| Crystal | Symmetry | Case | Method | Result |
|---|---|---|---|---|
| ordered Sn₀.₅Ge₀.₅ | P3m1, No. 156 | - | DFT-PBEsol | lattice parameter along the a axis 4.324 angstrom; lattice parameter c 10.59 angstrom |
| HfZrN2 | P4/mmm | Pb substituting for Zr, under +1% of biaxial strain in the (001) plane, 6.25% Pb | DFT-PBEsol | lattice parameter along the a axis 3.232 angstrom; lattice parameter c 4.537 angstrom; average bond length at the dopant site (6 nearest neighbors) 2.401 angstrom; relative variation of the volume per atom 0.458 % |